Calculated properties

Meep, on r2SCAN predicts that orthorhombic Au₅BiK₁₂ (Immm) has a contrast of the mask's dense lines of 96.7 % and a mask's difference in best focus between two pitches of 18.8 nm. Meep, on r2SCAN predicts that monoclinic B₅Pr₂ (C2/c) has a contrast of the mask's dense lines of 96.6 % and a mask's difference in best focus between two pitches of 5.8 nm. Meep, on r2SCAN gives orthorhombic CaO₃Os (Pnma) a contrast of the mask's dense lines of 100 % and a mask's difference in best focus between two pitches of 13.0 nm. Meep, on r2SCAN with the gap of HSE06 gives cubic Sr₄Te₃ (Pm3̄m) a contrast of the mask's dense lines of 97.4 % and a mask's difference in best focus between two pitches of 5.7 nm. Meep, on r2SCAN gives tetragonal CoMnSi₄ (I4/m) a contrast of the mask's dense lines of 91.0 % and a mask's difference in best focus between two pitches of 9.0 nm. Meep, on r2SCAN gives bcc iron (Im3̄m) a contrast of the mask's dense lines of 94.4 % and a mask's difference in best focus between two pitches of 16.3 nm. Meep, on r2SCAN predicts that Ag6CdGa (P4/mmm) has a contrast of the mask's dense lines of 95.8 % and a mask's difference in best focus between two pitches of 12.8 nm. Meep, on r2SCAN gives WRe3 (P-6m2) a contrast of the mask's dense lines of 90.9 % and a mask's difference in best focus between two pitches of 10.2 nm. Meep, on r2SCAN with the gap of HSE06 predicts that orthorhombic O₃PdSr₂ (Immm) has a contrast of the mask's dense lines of 100 % and a mask's difference in best focus between two pitches of 12.4 nm. Meep, on r2SCAN gives tetragonal Al₅Mn₃ (I4/mmm) a contrast of the mask's dense lines of 91.4 % and a mask's difference in best focus between two pitches of 11.4 nm. Meep, on r2SCAN predicts that tetragonal Ba₃Ni₂O₆ (I4/mmm) has a contrast of the mask's dense lines of 99.9 % and a mask's difference in best focus between two pitches of 16.3 nm. Meep, on r2SCAN+rVV10 gives CsHg3Bi (Cmcm) a contrast of the mask's dense lines of 95.1 % and a mask's difference in best focus between two pitches of 16.8 nm. Meep, on r2SCAN predicts that tetragonal Pd₈Pu (I4/mmm) has a contrast of the mask's dense lines of 93.6 % and a mask's difference in best focus between two pitches of 12.4 nm. Meep, on r2SCAN gives orthorhombic CsHgTl (Pnma) a contrast of the mask's dense lines of 96.4 % and a mask's difference in best focus between two pitches of 17.4 nm. Meep, on r2SCAN with the gap of HSE06 predicts that orthorhombic As₄Cd₃GeK₂ (Ibam) has a contrast of the mask's dense lines of 91.9 % and a mask's difference in best focus between two pitches of 11.8 nm. Meep, on r2SCAN predicts that cubic MnRu (Pm3̄m) has a contrast of the mask's dense lines of 91.8 % and a mask's difference in best focus between two pitches of 14.6 nm. Meep, on r2SCAN gives hexagonal As₂CaGdPd₂ (P6₃/mmc) a contrast of the mask's dense lines of 96.9 % and a mask's difference in best focus between two pitches of 6.6 nm. Meep, on r2SCAN predicts that hexagonal Au₂Ga₂Hg (P6₃/mmc) has a contrast of the mask's dense lines of 94.8 % and a mask's difference in best focus between two pitches of 15.0 nm. Meep, on r2SCAN predicts that Mo3Mn3C (Fd-3m) has a contrast of the mask's dense lines of 92.4 % and a mask's difference in best focus between two pitches of 9.0 nm. Meep, on r2SCAN gives monoclinic Co₅Ir₂ (C2/m) a contrast of the mask's dense lines of 94.1 % and a mask's difference in best focus between two pitches of 11.3 nm. Meep, on r2SCAN predicts that Sr2FeAlPO3 (P4/nmm) has a contrast of the mask's dense lines of 100 % and a mask's difference in best focus between two pitches of 12.3 nm. Meep, on r2SCAN predicts that monoclinic BCLa₂ (C2/m) has a contrast of the mask's dense lines of 95.6 % and a mask's difference in best focus between two pitches of 9.0 nm. Meep, on r2SCAN gives cubic InNV₃ (Pm3̄m) a contrast of the mask's dense lines of 92.9 % and a mask's difference in best focus between two pitches of 7.8 nm. Meep, on r2SCAN gives cubic Ag₄MgSc₃ (Im3̄m) a contrast of the mask's dense lines of 93.3 % and a mask's difference in best focus between two pitches of 9.2 nm.